Within GLLB-SC, O3-sodium cobalt oxide (R-3m, rhombohedral) (uniaxial strain ε = +0.5% along [1-100]) (remark: doubtful) is found to have an orientationally averaged effective hole mass (harmonic average) of 3.897 m₀.
Within vdW-DF-C09, NaAlSiTe4 (I-4, tetragonal) is found to have an orientationally averaged effective hole mass (harmonic average) of 1.001 m₀, a Hill-averaged shear modulus G_H of 9.39 GPa, a Young's modulus (Voigt–Reuss–Hill average) of 23.59 GPa, an elastic constant C11 of 36.56 GPa and an elastic constant C12 of 7.26 GPa.
Within PBEsol, ordered Sr0.5Ca0.5Y2O4 (F-43m, cubic) (-1.6% (001) biaxial strain) (remark: doubtful) is found to have an orientationally averaged effective hole mass (harmonic average) of 1.505 m₀.
ordered Ba0.8Sr0.2O (I4/m, tetragonal) was studied in rSCAN, where its orientationally averaged effective hole mass (harmonic average) equals 0.989 m₀.
Within PBEsol, Sr2NbN3 (C2/c) (+2% biaxial strain in the (001) plane, other dimensions held) (remark: doubtful) is found to have an orientationally averaged effective hole mass (harmonic average) of 2.337 m₀.
SrCdTi2N4 (P4mm) was studied in r²SCAN, where its orientationally averaged effective hole mass (harmonic average) equals 0.506 m₀.
ordered LuInSe0.5S2.5 (Cm, monoclinic) was studied in r²SCAN+D3(BJ), where its orientationally averaged effective hole mass (harmonic average) equals 0.624 m₀.
Sr3TiPbO7 (I4mm, tetragonal) was studied in r²SCAN, where its orientationally averaged effective hole mass (harmonic average) equals 0.574 m₀.
Within mBJ, RbYbO2 (R-3m, rhombohedral) (remark: doubtful) is found to have an orientationally averaged effective hole mass (harmonic average) of 1.835 m₀.
Within SCAN, ordered Cs3Ta0.5Nb0.5Po4 (P-43m, cubic) is found to have an orientationally averaged effective hole mass (harmonic average) of 0.919 m₀.
Within PBEsol, ordered Ga0.2Al0.8As0.4Sb0.6 (I-4m2, tetragonal) is found to have an orientationally averaged effective hole mass (harmonic average) of 0.164 m₀, a Hill-averaged shear modulus G_H of 32.09 GPa, a Young's modulus (Voigt–Reuss–Hill average) of 81.53 GPa, an elastic constant C11 of 108.1 GPa and an elastic constant C12 of 25.05 GPa.
elpasolite Cs2NaYbCl6 was studied in TASK (remark: doubtful), where its orientationally averaged effective hole mass (harmonic average) equals 2.157 m₀.